Formula	Symmetry	Case	Method	Remark	Result
Au2Sb2Sn	R-3m	neutral missing tin atom, 35-atom cell, from the pure elements	GGA-PBEsol	-	energy of formation 1.48 eV
Se10Sn2TaTi2	C2/m	sheet, 1 layer	HSE06+D3(BJ)	-	computed E_g 0.00 eV
AlGaO3	P61	-	r2SCAN meta-GGA	-	V/N 12.8 Å³ per atom
BaAgF6	C2/m	-	r2SCAN meta-GGA	-	E_f -2.23 eV/atom
TaNbVW	-	(110) film, about 11 Å thick	GGA-PBEsol	-	vacuum work function 4.76 eV
PdV4	Fmmm	-	SevenNet-l3i5 (machine-learned potential)	-	V/N 13.8 Å³ per atom
GaTiZnZr	I-4m2	(100) slab, 6.2 Å film	r2SCAN meta-GGA	-	density of states N(E) averaged over approximately E_F ± 0.2 eV 1.005 states/eV per atom
FO2SeTl	P21/m	-	SevenNet-0 (machine-learned potential)	-	E_f -1.17 eV/atom
CdNaO2Rb	C2/c	(001) slab, 7.2 Å film	HSE12s	-	CBM depth below vacuum 1.81 eV
CoNiZn2	Fm-3m	(110) slab, 4.0 Å film	GGA-PBEsol	-	density of states N(E) averaged over approximately E_F ± 0.2 eV 1.270 states/eV per atom; spin polarization ratio near the Fermi energy -67.78 %; maximum spin magnetic moment on a single atom 1.027 μ_B
CrIr3	Pm-3m	substitutional platinum on the chromium site, 25% Pt	GGA-PBEsol	-	density of states N(E) averaged over approximately E_F ± 0.4 eV 0.882 states/eV per atom; spin polarization ratio near the Fermi energy 10.98 %; total magnetic moment per cell 2.303 μ_B; maximum spin magnetic moment on a single atom 1.137 μ_B
CS3Y4	I4/mmm	substitutional chlorine on the sulfur site (site 1 of 2), 1 in 12	PET-OMAD-S (machine-learned potential)	-	substitutional energy 1.00 eV
L1₂-ordered AgPt3	-	substitutional titanium on the silver site, 1 in 8	mBEEF	doubtful: it includes the strain energy of another functional's geometry	substitutional energy -4.51 eV
VPtB	Cmcm	(001) surface, 4.4 Å film	GGA-PBEsol	-	vacuum work function 5.00 eV
CaHgO2	C2/m	-	HSE06 hybrid DFT	-	bulk elastic modulus 73 GPa
Pt2S6Zr	C2/m	sheet, 2 layers	vdW-DF3-opt2	doubtful: the cells may differ in a second way, such as a distortion that only some of them made, so their differences needn't come from the stated change	CBM depth below vacuum 5.10 eV